DFT results

Crystal & Symmetry & Method & Calculated band gap [eV] \\
\hline
C$_6$H$_{16}$O$_4$P$_2$ & P-1 & optPBE-vdW & 3.71 \\
Au3PO4 & I-42m & r2SCAN+D4 & 0.00 \\
Al3 As2 B1 P2 & Pm & HSE06@PBE & 1.40 \\
Cr1 Mo6 Ta1 & Cmmm & WC & 0.00 \\